{"formula": "the gas-phase dissociative electron attachment e⁻ + CF3 → CF2⁻ + F", "xc": "B2GP-PLYP-D3(BJ)//ωB97X-D3(BJ)", "remark": "not checked against measurements", "thermochemical reaction threshold ΔE(0 K) [eV]": 3.42}
{"formula": "gas-phase dissociative ionization e⁻ + CH2NHMe → CH3NHCH + H⁺ + 2 e⁻", "case": "parent molecule: methylaminomethyl radical", "xc": "r2SCAN-D4//ωB97X-D3(BJ)", "remark": "not checked against measurements", "thermochemical reaction threshold ΔE(0 K) [eV]": 16.81}
{"formula": "process TiCl3(NSi2H6)(g) + e⁻ → TiCl3(g) + NSi2H6⁺(g, rearranged) + 2e⁻", "xc": "r2SCAN-D4//ωB97X-D3(BJ)", "remark": "not checked against measurements", "thermochemical reaction threshold ΔE(0 K) [eV]": 9.84}
{"formula": "gas-phase dissociative electron attachment e⁻ + TiCp(NH2) → TiCp⁻ + NH2", "xc": "B2GP-PLYP-D3(BJ)//ωB97X-D3(BJ)", "remark": "not checked against measurements; a ground state's spin is unsure", "thermochemical reaction threshold ΔE(0 K) [eV]": 3.81}
{"formula": "the gas-phase dissociative ionization e⁻ + SnMe(OMe)2 → SnMe(OMe)⁺ + OCH3 + 2 e⁻", "xc": "PBE0-D3(BJ)//ωB97X-D3(BJ)", "remark": "not checked against measurements", "thermochemical reaction threshold ΔE(0 K) [eV]": 9.69}
{"formula": "dissociative electron capture by gaseous IrI(CO)2 to give Ir(CO)2⁻ and atomic iodine", "xc": "B2GP-PLYP-D3(BJ)//ωB97X-D3(BJ)", "remark": "not checked against measurements", "thermochemical reaction threshold ΔE(0 K) [eV]": 0.58}
{"formula": "dissociative electron attachment to gas-phase GaBr3(C2H4) giving GaBr2(C2H4)⁻ (a weakly bound complex of fragments) + Br", "xc": "PBE0-D3(BJ)//ωB97X-D3(BJ)", "remark": "not checked against measurements", "thermochemical reaction threshold ΔE(0 K) [eV]": 0.70}
{"formula": "dissociative electron capture by gaseous SbCl2(SH) to give SbCl(SH) + Cl⁻", "xc": "ωB97M-V//ωB97X-D3(BJ)", "remark": "not checked against measurements", "thermochemical reaction threshold ΔE(0 K) [eV]": -0.25}
{"formula": "dissociative ionization of gas-phase SO2Cl2 by electron impact to give SOCl2⁺ + O + 2e⁻", "xc": "PBE0-D3(BJ)//ωB97X-D3(BJ)", "remark": "not checked against measurements", "thermochemical reaction threshold ΔE(0 K) [eV]": 14.57}
{"formula": "gas-phase dissociative electron attachment e⁻ + InHEt2 → InEt2⁻ + H", "xc": "PBE0-D3(BJ)//ωB97X-D3(BJ)", "remark": "not checked against measurements", "thermochemical reaction threshold ΔE(0 K) [eV]": 1.66}
{"formula": "dissociative ionization of gas-phase PHCl by electron impact to give PH⁺ + Cl + 2e⁻", "xc": "r2SCAN-D4//ωB97X-D3(BJ)", "remark": "not checked against measurements", "thermochemical reaction threshold ΔE(0 K) [eV]": 13.77}
{"formula": "gas-phase ion-pair formation e⁻ + Rh(CO)(CNMe) → Rh(CO)⁺ + CNMe⁻ (as loosely held pieces) + e⁻", "case": "CNMe: methyl isocyanide", "xc": "B2GP-PLYP-D3(BJ)//ωB97X-D3(BJ)", "remark": "not checked against measurements", "thermochemical reaction threshold ΔE(0 K) [eV]": 10.07}
{"formula": "gas-phase dissociative ionization e⁻ + BMe2(AsH3) → BMe2 + AsH3⁺ + 2 e⁻", "xc": "CCSD(T)//ωB97X-D3(BJ)", "remark": "not checked against measurements; the neutral has a lower form", "thermochemical reaction threshold ΔE(0 K) [eV]": 10.16}
{"formula": "dissociative ionization of gas-phase WCl2Br3 by electron impact to give WCl2Br2⁺ + Br + 2e⁻", "xc": "ωB97M-V//ωB97X-D3(BJ)", "remark": "not checked against measurements", "thermochemical reaction threshold ΔE(0 K) [eV]": 9.97}
{"formula": "gas-phase dissociative ionization e⁻ + Ta(NtBu)(NEtMe)3 → Ta(NtBu)(NEtMe)2 + NEtMe⁺ (rearranged) + 2 e⁻", "xc": "ωB97M-V//ωB97X-D3(BJ)", "remark": "not checked against measurements", "thermochemical reaction threshold ΔE(0 K) [eV]": 9.19}
{"formula": "reaction IrClBr(g) + e⁻ → IrBr⁺(g) + Cl⁻(g) + e⁻", "xc": "CCSD(T)//ωB97X-D3(BJ)", "remark": "not checked against measurements", "thermochemical reaction threshold ΔE(0 K) [eV]": 9.20}
{"formula": "dissociative electron capture by gaseous TaH2F2 to give TaH2F⁻ and atomic fluorine", "xc": "CCSD(T)//ωB97X-D3(BJ)", "remark": "not checked against measurements; a ground state's spin is unsure", "thermochemical reaction threshold ΔE(0 K) [eV]": 6.00}
{"formula": "the gas-phase ion-pair formation e⁻ + TiCl3(NCO) → TiCl3⁺ + NCO⁻ + e⁻", "xc": "r2SCAN-D4//ωB97X-D3(BJ)", "remark": "not checked against measurements", "thermochemical reaction threshold ΔE(0 K) [eV]": 9.54}
{"formula": "the gas-phase dissociative electron attachment e⁻ + BCl2(NMe2) → BCl(NMe2)⁻ + Cl", "xc": "r2SCAN-D4//ωB97X-D3(BJ)", "remark": "not checked against measurements", "thermochemical reaction threshold ΔE(0 K) [eV]": 4.65}
{"formula": "gas-phase electron-impact dissociative ionization e + Zn(OAc)2 → Zn(OAc)⁺ + OAc + 2e", "xc": "PBE0-D3(BJ)//ωB97X-D3(BJ)", "remark": "not checked against measurements", "thermochemical reaction threshold ΔE(0 K) [eV]": 12.21}
{"formula": "dissociative electron capture by gaseous ReS3 to give ReS2 + S⁻", "xc": "PBE0-D3(BJ)//ωB97X-D3(BJ)", "remark": "not checked against measurements", "thermochemical reaction threshold ΔE(0 K) [eV]": 2.83}
{"formula": "reaction SCl3(g) + e⁻ → SCl2⁺(g) + Cl⁻(g) + e⁻", "xc": "CCSD(T)//ωB97X-D3(BJ)", "remark": "not checked against measurements", "thermochemical reaction threshold ΔE(0 K) [eV]": 6.57}
{"formula": "gas-phase dissociative electron attachment e⁻ + SnH3(tBu) → SnH3⁻ + tBu", "xc": "ωB97M-V//ωB97X-D3(BJ)", "remark": "not checked against measurements", "thermochemical reaction threshold ΔE(0 K) [eV]": 0.63}
{"formula": "gas-phase dissociative electron attachment e⁻ + PH2Et → PHEt⁻ + H", "xc": "ωB97M-V//ωB97X-D3(BJ)", "remark": "not checked against measurements", "thermochemical reaction threshold ΔE(0 K) [eV]": 2.49}
{"formula": "gas-phase ion-pair formation e⁻ + In(OMe)2 → In(OMe)⁺ + OCH3⁻ + e⁻", "xc": "B2GP-PLYP-D3(BJ)//ωB97X-D3(BJ)", "remark": "not checked against measurements", "thermochemical reaction threshold ΔE(0 K) [eV]": 7.93}
{"formula": "the gas-phase dissociative ionization e⁻ + GeHI2 → GeHI⁺ + I + 2 e⁻", "xc": "B2GP-PLYP-D3(BJ)//ωB97X-D3(BJ)", "remark": "not checked against measurements", "thermochemical reaction threshold ΔE(0 K) [eV]": 10.32}
{"formula": "dissociative electron attachment to gas-phase NH2Br giving NHBr⁻ (a weakly bound complex of fragments) + H", "xc": "CCSD(T)//ωB97X-D3(BJ)", "remark": "not checked against measurements", "thermochemical reaction threshold ΔE(0 K) [eV]": 2.32}
{"formula": "SbH2⁻ formation by dissociative electron capture in gaseous SbH2(vinyl) with loss of a C2H3 radical", "xc": "B2GP-PLYP-D3(BJ)//ωB97X-D3(BJ)", "remark": "not checked against measurements", "thermochemical reaction threshold ΔE(0 K) [eV]": 1.49}
{"formula": "the gas-phase dissociative ionization e⁻ + triaz → (CH3)2CHNNN⁺ + iPr + 2 e⁻", "case": "parent molecule: the neutral radical of the 1,3-diisopropyltriazenido ligand", "xc": "r2SCAN-D4//ωB97X-D3(BJ)", "remark": "not checked against measurements", "thermochemical reaction threshold ΔE(0 K) [eV]": 9.74}
{"formula": "reaction SiCl3(NH3)(g) + e⁻ → SiCl2(NH3)⁺(g) + Cl⁻(g) + e⁻", "xc": "r2SCAN-D4//ωB97X-D3(BJ)", "remark": "not checked against measurements", "thermochemical reaction threshold ΔE(0 K) [eV]": 6.52}
{"formula": "the gas-phase dissociative ionization e⁻ + Ti(MeCp)Cl3 → TiCl3 + MeCp⁺ + 2 e⁻", "xc": "PBE0-D3(BJ)//ωB97X-D3(BJ)", "remark": "not checked against measurements; a ground state's spin is unsure", "thermochemical reaction threshold ΔE(0 K) [eV]": 11.01}
{"formula": "gas-phase dissociative ionization e⁻ + n-C3F7OCH3 → CH3OCF2CFCF3 + F⁺ + 2 e⁻", "case": "parent molecule: heptafluoropropyl methyl ether", "xc": "r2SCAN-D4//ωB97X-D3(BJ)", "thermochemical reaction threshold ΔE(0 K) [eV]": 22.36}